MnS2 in Pa-3, nonmagnetic calculation by DFT-PBEsol => energy relative to the ferromagnetic start 220.0 meV per Mn atom
ScMn2AlAs in I4mm, nonmagnetic calculation by DFT (r2SCAN) (remark: doubtful: it includes the strain energy of another functional's geometry) => energy relative to the ferromagnetic start 862.4 meV per Mn atom
Mn2AlB2 MAB phase, (100)-layered antiferromagnetic order by DFT (LDA) (remark: doubtful: it includes the strain energy of another functional's geometry) => energy relative to the ferromagnetic start -4.36 meV per Mn atom
ScMnSi in P-62m, nonmagnetic calculation by DFT-PBE => energy relative to the ferromagnetic start 334.0 meV per Mn atom
Mn2SeSO8 in Amm2, nonmagnetic calculation by DFT-PBEsol => energy relative to the ferromagnetic start 951.9 meV per Mn atom
half-Heusler MnPdSb in F-43m, no spin by DFT-PBE => energy relative to the ferromagnetic start 2062 meV per Mn atom
MgMn6Sn6 in P6/mmm, nonmagnetic calculation by DFT-PBE => energy relative to the ferromagnetic start 496.8 meV per Mn atom
Mn2HgTe3 in I-4m2, nonmagnetic calculation by DFT-PBE (remark: doubtful: it includes the strain energy of another functional's geometry) => energy relative to the ferromagnetic start 1483 meV per Mn atom
Zr3Mn3Bi2 in R32, nonmagnetic calculation by AM05 (remark: doubtful: it includes the strain energy of another functional's geometry) => energy relative to the ferromagnetic start 117.0 meV per Mn atom
SrMnO3 in P63/mmc, spins alternating (0001) planes by DFT (r2SCAN) (remark: doubtful: it includes the strain energy of another functional's geometry) => energy relative to the ferromagnetic start -168.7 meV per Mn atom
Na6MnTe4 in P63mc, nonmagnetic calculation by SCAN (remark: doubtful: it includes the strain energy of another functional's geometry) => energy relative to the ferromagnetic start 3588 meV per Mn atom
Mn6MgInC2 in Fm-3m, nonmagnetic calculation by DFT (LDA) (remark: doubtful: it includes the strain energy of another functional's geometry) => energy relative to the ferromagnetic start 102.1 meV per Mn atom
Mn6GaSn in P-6m2, nonmagnetic calculation by DFT (LDA) (remark: doubtful: it includes the strain energy of another functional's geometry) => energy relative to the ferromagnetic start 48.59 meV per Mn atom
MnPtAs in F-43m, nonmagnetic calculation by MS2 => energy relative to the ferromagnetic start 1875 meV per Mn atom
Mn4InAlB4 in Cmmm, (100)-layered antiferromagnetic order by AM05 (remark: doubtful: it includes the strain energy of another functional's geometry) => energy relative to the ferromagnetic start 0.01 meV per Mn atom
MgMnZnN3 in Cc, nonmagnetic calculation by DFT-PBE => energy relative to the ferromagnetic start 228.2 meV per Mn atom
pyrochlore In2Mn2O7, nonmagnetic calculation by SCAN (remark: doubtful: it includes the strain energy of another functional's geometry) => energy relative to the ferromagnetic start 2429 meV per Mn atom
MnSeO4 in Cmcm, nonmagnetic calculation by LDA+U (remark: doubtful: it includes the strain energy of another functional's geometry) => energy relative to the ferromagnetic start 1355 meV per Mn atom
Sr2Mn2O5 in P4/mmm, nonmagnetic calculation by LAK (remark: doubtful: it includes the strain energy of another functional's geometry) => energy relative to the ferromagnetic start 2368 meV per Mn atom
MnCdTe2 in R3m, nonmagnetic calculation by DFT-PBE => energy relative to the ferromagnetic start 1809 meV per Mn atom
Mn2O3 in R-3c, (10-10)-layered antiferromagnetic order by DFT-PBEsol => energy relative to the ferromagnetic start 25.53 meV per Mn atom
Mn2GaSi in Pmn21, nonmagnetic calculation by AM05 (remark: doubtful: it includes the strain energy of another functional's geometry) => energy relative to the ferromagnetic start 24.13 meV per Mn atom
titanite-type MnSi2O5, (001)-layered antiferromagnetic order by PBEsol+U (remark: doubtful: it includes the strain energy of another functional's geometry) => energy relative to the ferromagnetic start -4.51 meV per Mn atom
Mn2Sb in P4/nmm, (100)-layered antiferromagnetic order by WC (remark: doubtful: it includes the strain energy of another functional's geometry) => energy relative to the ferromagnetic start -62.87 meV per Mn atom
K3NaMnCl6 in R-3c, nonmagnetic calculation by PBE+U (remark: doubtful: it includes the strain energy of another functional's geometry) => energy relative to the ferromagnetic start 4941 meV per Mn atom
LaMn2Ge2 in I4/mmm, spins alternating (100) planes by DFT-PBE (remark: doubtful: it includes the strain energy of another functional's geometry) => energy relative to the ferromagnetic start -111.8 meV per Mn atom